According to r²SCAN, β-PdZn in P4/mmm has a spin polarization P of the electric current (P < 0 for minority spin) of 0.00 %, a minimum plasma frequency over all directions of 6.36 eV, a max. eigenvalue of the ωp tensor of 9.26 eV, a ρ0λ of 10.9 10⁻¹⁶ Ω m², a ρλ figure of merit along the optimum axis of 7.2 10⁻¹⁶ Ω m² and a ρλ along the worst axis of 14.7 10⁻¹⁶ Ω m².

According to r2SCAN+rVV10, HfTaSe4 in C2/m has a spin polarization P of the electric current (P < 0 for minority spin) of 0.00 %, an RMS Fermi velocity vF,rms of 5.70 10⁵ m/s, a minimum plasma frequency over all directions of 1.12 eV, a ρ0λ of 23.5 10⁻¹⁶ Ω m², a ρλ figure of merit along the optimum axis of 14.9 10⁻¹⁶ Ω m² and a ρλ along the worst axis of 220.1 10⁻¹⁶ Ω m².

At the r²SCAN level, Co2Al3 in P-3m1 shows a spin polarization P of the electric current (P < 0 for minority spin) of 31 %, a minimum plasma frequency over all directions of 4.36 eV, a max. eigenvalue of the ωp tensor of 4.95 eV, a ρ0λ of 10.2 10⁻¹⁶ Ω m², a ρλ figure of merit along the optimum axis of 9.4 10⁻¹⁶ Ω m² and a ρλ along the worst axis of 12.1 10⁻¹⁶ Ω m².

At the r²SCAN level, ZrRu6P4 in P-6m2 shows a spin polarization P of the electric current (P < 0 for minority spin) of 0.00 %, a minimum plasma frequency over all directions of 2.16 eV, a max. eigenvalue of the ωp tensor of 3.92 eV, a ρ0λ of 22.0 10⁻¹⁶ Ω m², a ρλ figure of merit along the optimum axis of 12.4 10⁻¹⁶ Ω m² and a ρλ along the worst axis of 36.0 10⁻¹⁶ Ω m².

At the r²SCAN level, Ni4AlGe3 in R3 shows a spin polarization P of the electric current (P < 0 for minority spin) of 0.00 %, a minimum plasma frequency over all directions of 2.59 eV, a max. eigenvalue of the ωp tensor of 3.19 eV, a ρ0λ of 19.2 10⁻¹⁶ Ω m², a ρλ figure of merit along the optimum axis of 17.6 10⁻¹⁶ Ω m² and a ρλ along the worst axis of 23.3 10⁻¹⁶ Ω m².

At the r²SCAN level, Zr4Ni2N in Fd-3m shows a spin polarization P of the electric current (P < 0 for minority spin) of 0.00 %, a minimum plasma frequency over all directions of 1.90 eV, a max. eigenvalue of the ωp tensor of 1.90 eV, a ρ0λ of 28.2 10⁻¹⁶ Ω m², a ρλ figure of merit along the optimum axis of 28.2 10⁻¹⁶ Ω m² and a ρλ along the worst axis of 28.2 10⁻¹⁶ Ω m².

At the r²SCAN level, Ni3Ti-type TiPd3 shows a spin polarization P of the electric current (P < 0 for minority spin) of 0.00 %, a minimum plasma frequency over all directions of 2.27 eV, a max. eigenvalue of the ωp tensor of 2.60 eV, a ρ0λ of 37.1 10⁻¹⁶ Ω m², a ρλ figure of merit along the optimum axis of 27.3 10⁻¹⁶ Ω m² and a ρλ along the worst axis of 45.1 10⁻¹⁶ Ω m².

At the r2SCAN+rVV10 level, Ag4Au3Ga in I4/mmm shows a spin polarization P of the electric current (P < 0 for minority spin) of 0.00 %, an RMS Fermi velocity vF,rms of 11.44 10⁵ m/s, a minimum plasma frequency over all directions of 5.54 eV, a ρ0λ of 12.4 10⁻¹⁶ Ω m², a ρλ figure of merit along the optimum axis of 10.8 10⁻¹⁶ Ω m² and a ρλ along the worst axis of 17.8 10⁻¹⁶ Ω m².